Crystal & System & Theory & Remark & Electronic energy change of the reaction, ΔE [eV] & Gibbs free energy change at 200 °C for gaseous reactants and products each at 1 bar [eV] & Gibbs free energy change at 300 °C for gaseous reactants and products each at 1 bar [eV] & Gibbs free energy change at 400 °C for gaseous reactants and products each at 1 bar [eV] \\
\hline
gas-to-solid reaction forming one TiSi(s) from Ti(C$_{6}$H$_{6}$)$_{2}$(g) and 3 SiH$_{2}$Cl$_{2}$(g), with 2 C$_{6}$H$_{6}$(g), 2 SiHCl$_{3}$(g) and 2 H$_{2}$(g) as by-products & - & RPBE//rev-vdW-DF2 & this method missed its lab check, putting depositions too far uphill & -1.95 & -2.98 & -3.18 & -3.39 \\
reaction Ni(iPr-amd)2(g) + AlI3(g) → NiAl(s) + HiPr-amd(g) + CH3CHCH2(g) + 2/3 CH3CCH(g) + CH3CN(g) + HCN(g) + 5/3 H2(g) + 3/2 I2(g) & HiPr-amd: N,N'-diisopropylacetamidine, iPr-amd: N,N'-diisopropylacetamidinate & RPBE//rev-vdW-DF2 & this method missed its lab check, putting depositions too far uphill & 4.27 & -0.80 & -1.71 & -2.61 \\